Calculated properties

With LAK on r2SCAN geometries, we obtain for an O atom (bonded to 2 Ga and 1 Zn; 2.62 Å from the defect) at interstitial H (charge -1; as H on metal; nearest metals Zn at 1.6 Å, Zn at 1.7 Å, Zn at 2.8 Å, Zn at 2.8 Å and Ga at 2.9 Å) in amorphous mixed oxide of indium, gallium and zinc in the atomic proportions 1:3:6 (remark: such values missed their lab check; a learned potential made the glass; usually not the lowest form at this charge; includes a lasting rearrangement of the glass) a C_Q(¹⁷O) of 5.60 MHz.
Calculations on an O atom (neighbours Ga at 1.87 Å (which has 4 O), Ga at 1.95 Å (6 O), In at 2.14 Å (5 O)) in amorphous In-Ga-O with In:Ga = 1:2 (pristine structure from quench run 7, 1 eV line broadening, absolute energy scale set by the measured peak of ZnO) with LAK with a full core hole on r2SCAN geometries (remark: not checked against measurements; a learned potential made the glass) yield a maximum cross-section σ_max of the 1st of 3 O K-edge absorption peaks of 1.16 Mb, an O K-edge XAS peak cross-section (peak 2 of 3) of 0.69 Mb and an oxygen K-edge X-ray absorption cross section at peak 3 of 3 of 0.48 Mb.
With HISS, we obtain for an O vacancy with added 2 H near the interface of SiO2 on Si(001) (model 3) (located in Si, interface 1 at a distance of 0.3 Å) (remark: one site in one model; not checked against measurements) a passivation energy relative to H2 molecules (negative if exothermic) with the Fermi level at Si midgap of -0.62 eV.
With DFT (r2SCAN), we obtain for an In atom (with a share of the trapped electrons; neighbours O at 2.18, 2.18 and 2.21 Å; nearest metal Zn at 2.76 Å; 2.22 Å from the defect) at an O vacancy (charge 0; the missing O was bonded to 1 In and 3 Zn; nearest metals Zn at 1.9 Å, In at 2.2 Å, Zn at 2.3 Å, Zn at 2.3 Å and In at 3.3 Å) in amorphous In-Zn oxide (In:Zn = 2:1) (remark: a learned potential made the glass; includes a lasting rearrangement of the glass) an excess s-electron population in the atomic sphere over that of the same atom in the absence of the defect of 0.20.
Calculations on the Ge(Al)–Ge(Al) pair in alpha-Al2O3 (charge-state-specific ground-state geometry) with DD-r2SCAN (remark: the pair may not be bound; its two charges lie on unlike sites or axes; not checked against measurements) yield a charge-state transition level (2-/0) referenced to the VBM of 7.51 eV, a pressure coefficient of ε(0/-2) − E_V of 37 meV/GPa and a pressure coefficient of E_C − ε(0/-2) of 13 meV/GPa.
Calculations on a gain peak (mostly the rock of CH3 bonded to C) in the infrared difference spectrum (after less before, reacting groups only, field normal to the surface, 20 cm-1 line width) of the step O-HfCl3* + tBuOH → O-HfCl2(OtBu)* + HCl (earlier: HfCl4 binds at O-H and loses Cl as HCl) on α-cristobalite SiO2(101) surface with 4.9 single silanol groups per nm² (A_cell = 1.6 nm²) with r2SCAN+rVV10 (remark: such values missed their lab check in r2SCAN+rVV10; the product may have lower forms) yield a wave number (harmonic) of 1187 cm⁻¹.
With HISS, we obtain for Ga on Zn's site next to a vacancy of In in InGaZnO4 (P2/m) (with its cations ordered, on the In site with 6 O neighbours at a mean 2.19 Å, net spin 1 μB at charge -1 and 0 μB at charge -2) (remark: such barriers missed their lab check, and real ones can be far lower) a classical electron trapping barrier from configuration-coordinate potential energy curves, defect charge -1 before capture of 0.11 eV, a Marcus-theory energy barrier to electron capture, initial charge -1 of 0.14 eV and an activation barrier for capture of a hole at charge -2, Marcus model of 0.06 eV.
Calculations on interstitial C in Ta4N5 (I4/m) (under 1 bar each of CH4 and H2, if no compound forms) with r2SCAN+rVV10 on rescaled r2SCAN geometries (remark: not checked against measurements) yield a common logarithm of the equilibrium C-to-host atom ratio in solid solution at 100 °C of -47.7, a common logarithm of the equilibrium C-to-host atom ratio in solid solution at 400 °C of -24.5 and a common logarithm of the equilibrium C-to-host atom ratio in solid solution at 800 °C of -13.6.
Calculations on a Li(i) center in In4AsP3 (#215) (ordered alloy, chemical potentials referenced to the elemental phases) with hybrid DFT (HSE06) (remark: a lower state may be missing; not checked against measurements) yield a defect formation energy E^f for a mid-gap Fermi level of -0.95 eV, a defect charge state q (E_F at midgap) of 1 e and a defect formation energy of the +1 charge state for E_F at the valence band edge of -1.52 eV.
With ωB97M-V//ωB97X-D3(BJ), we obtain for the gas-phase dissociation CoCp(CO)(CNMe)⁺ → Co(CO)(CNMe)⁺ + Cp (CNMe: methyl isocyanide) (remark: not checked against measurements; the double hybrid and the other functionals disagree) an energy change on dissociation at 0 K of 2.88 eV.
With r2SCAN + T-matrix and Boltzmann transport, we obtain for a Cr(Ga) center in beta-Ga2O3 (octahedral Ga site, charge state +1, 2 unpaired electrons, no free-carrier scattering, 1×10²⁰ cm⁻³) (remark: this method missed its lab check on dopants that give free carriers; leaves out scattering by the defect's spin or reorientation; the change in the bonds probably reaches beyond the atoms calculated) a mean inverse phonon lifetime at 1.5 THz from the defect mass difference alone of 0.027 ns⁻¹, a mean inverse phonon lifetime at 2 THz from the defect mass difference alone of 0.098 ns⁻¹, a mean inverse phonon lifetime at 3 THz from the defect mass difference alone of 0.47 ns⁻¹, a mean inverse phonon lifetime at 4 THz from the defect mass difference alone of 3.6 ns⁻¹ and a mean inverse phonon lifetime at 6 THz from the defect mass difference alone of 7.8 ns⁻¹.
With DFT (r2SCAN), we obtain for In at the coincidence interface of Ru(0001) with β-Si3N4(0001) (one solute atom per 1.58 nm², matched at 25:3 surface cells, rotated by 30°, Si3N4 strained by 2.6% and 2.6%) (remark: not checked against measurements; an idealized interface, with no sites tried inside the Si3N4; may not be fully relaxed; the fracture surfaces are metastable) a surface segregation energy E_seg^surf relative to substitution in bulk Ru, solute on the Ru fracture surface (negative if bound) of -2.66 eV.